compound; space group; method; modulus of rigidity (G) [GPa]; Young's modulus [GPa]
antiperovskite Ba3SnO; Pm-3m; r²SCAN; 28; 68